{"compound": "dissociation of adsorbed Si2H6 into 2 adsorbed SiH3 on Ru(0001) at an acac precoverage of 1.9 nm⁻²", "system": "1.59 nm² cell, acac: acetylacetonate", "method": "harmonic transition-state theory on rev-vdW-DF2", "remark": "this method missed its lab check on clean surfaces' barriers; a bond is so stretched that an adsorbate may be little more than its pieces; the barrier may be too high, as the path starts above the reactants' lowest state; an earlier saddle may be higher", "log10 of the backward rate constant in s⁻¹ (300 °C, per site at unit coverages)": 2.0}
{"compound": "the reaction Rh(acac)3* → Rh(acac)2* + acac* on Rh(100)", "system": "acac: acetylacetonate", "method": "harmonic transition-state theory on RPBE//rev-vdW-DF2", "remark": "DFT didn't follow the whole path", "log10 of the backward rate constant in s⁻¹ (300 °C, per site at unit coverages)": 0.5, "log10 of the reaction probability per collision from the gas (300 °C)": -22.5}
{"compound": "reaction AlH(CH3)2* → AlH(CH3)* + CH3* on Al/Ir-terminated IrAl(110) precovered with 7.8 Cl per nm²", "system": "periodic surface cell of 1.02 square nanometres", "method": "harmonic transition-state theory on RPBE//rev-vdW-DF2", "remark": "the layer rearranges into a higher form than its reference, and a lower one may exist; the saddle has no imaginary mode on a rigid slab; the surface itself rearranges; the barrier may be too low, as DFT didn't follow the whole path", "log10 of the backward rate constant in s⁻¹ (300 °C, per site at unit coverages)": 4.1}
{"compound": "reaction Cu(hfac)2* → Cu(CF3C(O)CC(CF3)O)(hfac)* + H* on Al/Cu-terminated θ-CuAl2(101)", "system": "hfac: hexafluoroacetylacetonate", "method": "harmonic transition-state theory on rev-vdW-DF2", "remark": "this method missed its lab check on barriers; the surface itself rearranges; the barrier may be far too high, as the path may not begin at the reactant's lowest pose; it probably has a faster way to split", "log10 of the backward rate constant in s⁻¹ (300 °C, per site at unit coverages)": 5.4, "log10 of the reaction probability per collision from the gas (300 °C)": 0.0}
{"compound": "splitting of surface-bound NiCl2 into surface-bound NiCl and Cl on the Ni/Si-terminated (111) face of NiSi already carrying 7.8 adsorbed nickel atoms per square nanometer", "system": "periodic surface cell of 1.16 square nanometres", "method": "harmonic transition-state theory on optB88-vdW//rev-vdW-DF2", "remark": "the same calculation in rev-vdW-DF2 missed its lab check on clean surfaces' barriers; the barrier may be too high, as the path starts above the reactants' lowest state; the saddle has no imaginary mode on a rigid slab", "log10 of the backward rate constant in s⁻¹ (300 °C, per site at unit coverages)": 8.9, "log10 of the reaction probability per collision from the gas (300 °C)": 0.0}
{"compound": "reaction MoCp2* → Mo(cyclo[CCHCHCHCH])(Cp)* + H* on Mo(111)", "method": "harmonic transition-state theory on rev-vdW-DF2", "remark": "this method missed its lab check on barriers; an adsorbate's ring lies on the surface, and has nearly left its metal", "log10 of the backward rate constant in s⁻¹ (300 °C, per site at unit coverages)": 4.2}
{"compound": "O3(a) → O2(a) + O(a) on Ir(211) precovered with 1.6 hexafluoroacetylacetonato ligands/nm²", "system": "1.82 nm² cell, hfac: hexafluoroacetylacetonate", "method": "harmonic transition-state theory on rev-vdW-DF2", "remark": "this method missed its lab check on clean surfaces' barriers; a stray imaginary mode, so a lower structure may lie near; no saddle was found on the path; may be too fast, as any rise to the separated fragments isn't counted", "log10 of the backward rate constant in s⁻¹ (300 °C, per site at unit coverages)": -11.4}
{"compound": "the reaction N(CH3)2* → CH3NCH2* + H* on Co/Si-terminated CoSi(100) precovered with 12.8 Si per nm²", "system": "1.17 nm² cell", "method": "harmonic transition-state theory on optB88-vdW//rev-vdW-DF2", "remark": "the same calculation in rev-vdW-DF2 missed its lab check on clean surfaces' barriers; the surface itself rearranges; the barrier may be too high, as the path starts above the reactants' lowest state", "log10 of the backward rate constant in s⁻¹ (300 °C, per site at unit coverages)": 1.1}
{"compound": "CH3C(C)O* → CH3CC* + O* on the Si-terminated MnP-type RhSi(011) surface (b < a < c setting) with 15.2 Si nm⁻² preadsorbed", "system": "periodic surface cell of 1.58 square nanometres", "method": "harmonic transition-state theory on RPBE//rev-vdW-DF2", "remark": "the barrier may be too high, as the path starts above the reactants' lowest state; the surface itself rearranges", "log10 of the backward rate constant in s⁻¹ (300 °C, per site at unit coverages)": -4.4}
{"compound": "the reaction H2* → 2 H* on Al-terminated RuAl(100) precovered with 5.6 I per nm²", "system": "1.07 nm² cell", "method": "harmonic transition-state theory on rev-vdW-DF2", "remark": "this method missed its lab check on clean surfaces' barriers", "log10 of the backward rate constant in s⁻¹ (300 °C, per site at unit coverages)": 2.5, "log10 of the reaction probability per collision from the gas (300 °C, if the layer doesn't block it)": -9.4}
{"compound": "reaction SiH2Cl2* → SiHCl2* + H* on Ru/Si-terminated CsCl-type RuSi(110) with 2.1 trimethylenemethane (tmm) per nm² preadsorbed", "system": "0.97 nm² cell, tmm: trimethylenemethane", "method": "harmonic transition-state theory on optB88-vdW//rev-vdW-DF2", "remark": "the same calculation in rev-vdW-DF2 missed its lab check on clean surfaces' barriers; the surface itself rearranges; the layer rearranges into a higher form than its reference, and a lower one may exist", "log10 of the backward rate constant in s⁻¹ (300 °C, per site at unit coverages)": 5.9, "log10 of the reaction probability per collision from the gas (300 °C, if the layer doesn't block it)": 0.0}
{"compound": "reaction Si3H8* → SiH3SiHSiH3* + H* on Si-terminated IrSi(011) (axes b < a < c) precovered with 2.5 CH2CHCH2 per nm²", "system": "periodic surface cell of 1.57 square nanometres", "method": "harmonic transition-state theory on r²SCAN+rVV10//rev-vdW-DF2", "remark": "the same calculation in rev-vdW-DF2 missed its lab check on clean surfaces' barriers; the layer rearranges into a higher form than its reference, and a lower one may exist; an adsorbate has partly split", "log10 of the backward rate constant in s⁻¹ (300 °C, per site at unit coverages)": -7.5}